First-principles data

yavapaiite-type SnBaP2O8, uniaxial [001] strain of +0.8% | DFT (PBE) | calculated minimum direct energy gap 3.367 eV; vs measured: unstrained SnBaP2O8 (C2/m): optical gap 3.65 eV (UV absorption edge, UV-Vis absorption)
Si3CGe2 (space group P3m1) | LAK | mean density of states in a window of roughly ±0.2 eV centred on EF 0.052 states/eV per atom